Calculated properties

Crystal & Symmetry & Case & Theory & Remark & Result \\
\hline
Sb4S3Te3 & - & sheet, +2% biaxial strain in its plane & HSEsol & - & theoretical E_gap 1.2 eV \\
Pb6C5Ge & Pmm2 & - & PET-OMAD-S (machine-learned potential) & without LO-TO splitting & top zone-centre optical mode 551 cm⁻¹ \\
CaZrPd4Bi2 & R-3m & - & r2SCAN & - & N(E) within ~0.2 eV of EF 0.225 states/eV per atom \\
MoSiC2 & P-4m2 & - & PBEsol & - & N(E) within ~0.2 eV of EF 0.667 states/eV per atom; mean carrier speed at the Fermi energy 3.919 10⁵ m/s \\
laitakarite (Bi4Se3) & - & +1.6% biaxial strain in the (0001) plane & GFN1-xTB (tight binding) & - & energy relative to the unstrained structure 2.995 meV per atom; mean biaxial stress (tension positive) 1.103 GPa \\
WNbSi4 & I41/amd & - & PBEsol & - & N(E) within ~0.4 eV of EF 0.269 states/eV per atom \\
TiB & Pnma & +2.25% shear strain between [100] and [001] & PBE & - & N(E) within ~0.2 eV of EF 0.511 states/eV per atom; energy relative to the unstrained structure 3.031 meV per atom; shear component of the stress tensor 4.038 GPa \\
Pd4S5F3 & Imm2 & - & PBEsol & - & N(E) within ~0.4 eV of EF 0.537 states/eV per atom \\
Zr3CN2 & Immm & +1% uniaxial strain along [001] & PBE & - & N(E) within ~0.2 eV of EF 0.286 states/eV per atom; energy relative to the unstrained structure 1.563 meV per atom; σ (uniaxial, tension positive) 3.790 GPa \\
AgBi2 & P6/mmm & - & PBEsol & - & E_f 0.2 eV atom⁻¹ \\
Fe2PCl & P4mm & +1% uniaxial strain along [110] & rev-vdW-DF2 & - & mean transverse normal strain -0.186 % \\
Li2Cu2SnS4 & I-42m & - & PET-OMat-S (machine-learned potential) & - & E_f -0.5 eV atom⁻¹ \\
MnFe3Co2Ni2 & Fmmm & +1% biaxial strain in the (001) plane & LDA & - & net spin moment 2.0 μ_B/atom \\
GeSnO4 & P63 & - & HSE06 & - & theoretical E_gap 4.3 eV \\
InAlNSb & P3m1 & +3% shear strain between [11-20] and [1-100] & PBEsol & doubtful & mean carrier speed at the Fermi energy 4.188 10⁵ m/s; energy relative to the unstrained structure 0.506 meV per atom \\
La2Pd2Pb & P4/mbm & - & PBE & - & N(E) within ~0.2 eV of EF 0.645 states/eV per atom \\